First-principles data

Compound & Symmetry & System & Functional & Remark & Result & expt. \\
\hline
Ti$_{2}$VSe$_{6}$ & C2/m, #12 & - & optB88-vdW & - & electronic DOS in a window of about ±0.2 eV centered on the Fermi energy 0.536 states/eV per atom; spin polarisation near the Fermi level 56.62 %; highest spin moment of any atom 1.101 Bohr magnetons & - \\
Cs$_{2}$RbIrO$_{6}$ & Fm$\bar{3}$m, #225 & - & GGA-PBEsol & - & average volume per atom 19 A^3/atom & - \\
Hf$_{2}$SnGeO$_{8}$ & I$\bar{4}$m2, #119 & - & PET-OMAD-S+D3(BJ) (machine-learned potential) & - & average volume per atom 12 A^3/atom & - \\
ScTaN$_{2}$O & P4mm, #99 & - & SevenNet-l3i5+D3(BJ) (machine-learned potential) & without LO-TO splitting & highest phonon wavenumber at q = 0 (without LO–TO splitting) 764 1/cm & - \\
zinc blende hafnium mononitride & - & - & MACE-MPA-0 (machine-learned potential) & - & Debye temperature from elastic constants 344.9 K & HfN (B1, Fm-3m): Debye temperature 421 K (calorimetric, computed per mole of metal atoms only, low-temperature specific heat) \\
AgMg5 & I4/mcm & - & r²SCAN & - & average volume per atom 22 A^3/atom & - \\
Fe2CuCo2NiGa2 & P-4m2 & - & AM05+SOC & - & electronic DOS in a window of about ±0.2 eV centered on the Fermi energy 0.737 states/eV per atom; highest spin moment of any atom 2.506 Bohr magnetons; maximum absolute m$_{orb}$ over all atomic sites 0.056 Bohr magnetons & - \\
RuRh$_{4}$Ni & Amm2, #38 & - & GGA-PBEsol & - & E$_{form}$ 0.1 eV/atom & - \\
FrKMnF$_{5}$ & Pmmm, #47 & shear strain of +5.4% between the [001] and [100] directions & M05-2X & - & highest spin moment of any atom 3.738 Bohr magnetons & - \\
CeOI$_{2}$ & R3m, #160 & - & revM11 & - & calculated min. direct gap 5.585 eV & - \\
Ca3Cu2O4Cl2 & I4/mmm & -1% biaxial strain in the (100) plane & GGA-PBEsol & - & average volume per atom 14 A^3/atom & - \\
TiNi$_{2}$Si$_{3}$ & R3m, #160 & external pressure of 3 GPa & PET-OMAD-S (machine-learned potential) & - & average volume per atom 13 A^3/atom & - \\
Y$_{6}$Al$_{2}$CN & P4/mmm, #123 & - & OFR2 & - & E$_{form}$ -0.8 eV/atom & - \\
KGaSiS4 & I-4 & - & SevenNet-l3i5 (machine-learned potential) & - & shear modulus (VRH average) 11.71 GPa; E$_{Hill}$ 29.91 GPa; single-crystal elastic constant C11 46.57 GPa; single-crystal elastic constant C12 13.42 GPa; single-crystal elastic constant C13 14.79 GPa; single-crystal elastic constant C33 27.83 GPa & - \\
W$_{6}$SeS$_{3}$ & Amm2, #38 & - & HSE & doubtful: it includes the strain energy of another functional's geometry & E$_{form}$ 0.1 eV/atom & - \\
ZnCu$_{3}$O$_{4}$ & Pm$\bar{3}$n, #223 & - & SevenNet-l3i5 (machine-learned potential) & - & shear modulus (VRH average) 25.75 GPa; E$_{Hill}$ 73.62 GPa; single-crystal elastic constant C11 281.6 GPa; single-crystal elastic constant C12 121.0 GPa; single-crystal elastic constant C44 9.00 GPa; VRH Poisson's ratio 0.430 & - \\